DFT results

Pb₄GaTaO₈ (Cmmm), at 6 GPa / hybrid DFT (HSE06) / CBM effective mass 0.34 m_0
In₂Si₂O₇ (P2₁/m), +1.5% uniaxial strain along [100], other dimensions held / DFT-PBEsol / E_strained − E_unstrained 1.448 meV/atom / applied uniaxial stress (σ > 0 for tension) 3.067 GPa
SrZrN2 (I-42d), at 3 GPa / LAK / direction-averaged hole mass mh (harmonic mean) 1.128 m_0
InGaSe2 (P3m1) / DFT (LDA) / E_f -0.52 eV atom⁻¹